Simulation summary

| compound | space group | system | functional | remark | result |
|---|---|---|---|---|---|
| Cd3HgSTe3 | P3m1, No. 156 | - | Stillinger-Weber (force field) | - | isotropic shear modulus μ (Hill approximation) 21.27 GPa; E_VRH 55.36 GPa; c11 76.12 GPa; c12 33.05 GPa; c13 29.77 GPa; c33 81.33 GPa |
| Si5C3Ge2 | I-4m2, No. 119 | - | GGA-PBEsol | without LO-TO splitting | highest Γ-point phonon frequency 722 cm-1 |
| Pd-Cu compound Pd3Cu | I4/mmm, No. 139 | - | r²SCAN | - | resistivity ρ at 300 K 15.3 μΩ cm |
| ScZrLiZn | P4mm | - | HSE | - | theoretical band gap Eg 0.00 eV |
| Pb2MgSnTe4 (lead magnesium tin telluride) | P4mm, No. 99 | - | r²SCAN | - | ρ 6.841 g/cm³; average nearest-neighbor distance 3.058 angstrom; a-axis lattice constant 4.524 angstrom; c 12.66 angstrom; mean distance d_avg of the 6 nearest atoms from the Mg site 3.121 angstrom |
| Ir-Pt compound IrPt2 | I4/mmm, No. 139 | - | optB88-vdW | - | theoretical band gap Eg 0.00 eV |
| SnSiS2Se2 | C2, No. 5 | on the lattice of GeSiS2Se2 | DD-PBE0 | - | theoretical direct band gap 2.850 eV |
| W-Ni compound WNi | P4/mmm, No. 123 | - | DFT-LDA | - | frequency of the lowest Γ-point optical mode (negative values denote imaginary frequencies) 177.1 cm-1 |
| ZnIn2Se4 | P-42m | - | optB88-vdW+U | - | frequency of the lowest Γ-point optical mode (negative values denote imaginary frequencies) 54.30 cm-1 |
| Ca2HgF6 | Immm | +1.2% biaxial strain in the (001) plane | r²SCAN | - | frequency of the lowest Γ-point optical mode (negative values denote imaginary frequencies) 92.88 cm-1; ⟨ε∞⟩ 2.518; long-wavelength refractive index n∞ averaged over polarisation directions 1.587 |
| CsCuO (cesium copper oxide) | Cmcm, No. 63 | - | HSE | - | theoretical band gap Eg 2.43 eV |
| Mg4Co | I4/m | - | LDA (VWN) | - | N(E) within ~0.2 eV of EF 0.421 states/eV per atom |